| Formula | Space group | Case | Method | Remark | Result |
|---|---|---|---|---|---|
| TaN (tantalum(III) nitride) | P6̄m2 | WC-type phase, compressed in the [21̄1̄0] direction under uniaxial stress conditions | r2SCAN | - | relative volume change at 12% compressive strain -7.6 %; relative volume change at 14% compressive strain -9.0 %; relative volume change at 16% compressive strain -10.2 %; relative volume change at 18% compressive strain -11.6 %; relative volume change at 20% compressive strain -12.8 % |
| CoSi₂ (cobalt disilicide) | Fm3̄m | CaF2-type, uniaxial tensile stress along [100] superimposed on a fixed hydrostatic pressure of 8 GPa, other stresses relaxed, stress and strain measured from the pressurized state | r2SCAN | run without spin, though a magnetic state lies lower at the highest stress; past the first instability in r2SCAN | dilatation at 60% applied strain in tension 26.9 %; dilatation at 62.5% applied strain in tension 28.4 %; dilatation at 65% applied strain in tension 30.1 %; dilatation at 67.5% applied strain in tension 31.6 %; dilatation at 70% applied strain in tension 33.3 % |